| Formula | Space group | Theory | E_form [eV per atom] |
|---|---|---|---|
| C12H20N2O | P21 | r²SCAN+rVV10 | -0.17 |
| rhodium bismuth chloride (Rh3Bi12Cl2) | Fddd | r²SCAN+rVV10 | -0.33 |